Simulation summary

When a film of YScO3(001) on Co3O4(110) is calculated with r²SCAN+rVV10, the work of separation is 2.72 J/m², the shortest distance across is 1.83 Å and the interface dipole is -1.31 eV. We ran r²SCAN+rVV10 on I-42d AgGaTe2(110) on I-42d ZnSnSb2(110) and found that its work of separation is 1.02 J/m², its shortest distance across is 2.63 Å and its interface dipole is 0.10 eV. When a film of SrGa4O7(100) on RuAs2(010) is calculated with r²SCAN+rVV10, the work of separation is 1.38 J/m², the shortest distance across is 1.90 Å and the interface dipole is 0.15 eV. We ran r²SCAN+rVV10 on Ccce AuSn4(010) on I4/mcm Zr2Si(001) and found that its work of separation is 3.07 J/m², its shortest distance across is 2.97 Å and its contact potential is 0.31 eV. When a film of Ba2HfS4(101) on LiTaO3(11-20) is calculated with r²SCAN+rVV10, the work of separation is 1.25 J/m², the shortest distance across is 2.04 Å and the interface dipole is -0.80 eV. When P63/mmc ScAl3C3(0001) on R-3m KLaO2(0001) is calculated with r²SCAN+rVV10, the work of separation is 1.81 J/m², the shortest distance across is 2.21 Å and the interface dipole is 4.57 eV. We ran r²SCAN+rVV10 on a film of BAs(110) on Mg2SiO4(010) and found that its work of separation is 1.36 J/m², its shortest distance across is 1.45 Å and its interface dipole is 1.52 eV. When Cmcm YSi(010) on Im-3m Mo(111) is calculated with r²SCAN+rVV10, the work of separation is 3.26 J/m², the shortest distance across is 2.55 Å and the contact potential is -1.52 eV. When NiAl(110) on YAlO3(100) (orthorhombic perovskite structure) is calculated with r²SCAN+rVV10 (remark: this method failed a lab check: a work of adhesion's change between two substrates), the work of separation is 1.47 J/m², the work of adhesion (at most twice the metal's surface energy) is 1.47 J/m² and the contact angle is 105 degrees. We ran r²SCAN+rVV10 on P4/mmm CoPt(100) on Pbam Y4C5(110) and found that its work of separation is 3.14 J/m², its shortest distance across is 2.14 Å and its contact potential is 1.06 eV. We ran r²SCAN+rVV10 on a film of BaB2Se6(001) on Cs2TeCl6(100) and found that its work of separation is 0.15 J/m², its shortest distance across is 3.17 Å and its interface dipole is 0.70 eV. When a Bi(0001)/Pb-terminated tetragonal perovskite-type PbTiO3(100) stack is calculated with r²SCAN+rVV10 (remark: this method failed a lab check: a work of adhesion's change between two substrates), the work of separation is 0.29 J/m², the work of adhesion (at most twice the metal's surface energy) is 0.29 J/m² and the contact angle is 94 degrees. We ran r²SCAN+rVV10 on a V(110)/bixbyite-type Sc2O3(110) stack (remark: this method failed a lab check: a work of adhesion's change between two substrates) and found that its work of separation is 2.00 J/m², its work of adhesion (at most twice the metal's surface energy) is 2.00 J/m² and its contact angle is 108 degrees. When Ag(111) on W2C(111) (ζ-Fe2N structure) is calculated with r²SCAN+rVV10, the work of separation is 2.44 J/m², the work of adhesion (at most twice the metal's surface energy) is 2.44 J/m², the contact angle is 15 degrees and the spacing is 1.74 Å. When a film of ScSb(100) on YInO3(10-10) is calculated with r²SCAN+rVV10 (remark: this method failed a lab check: work of separation), the work of separation is 1.31 J/m². We ran r²SCAN+rVV10 on a film of MgAl2O4(111) on MoSe2(0001) and found that its work of separation is 0.76 J/m², its shortest distance across is 2.43 Å and its interface dipole is -0.52 eV.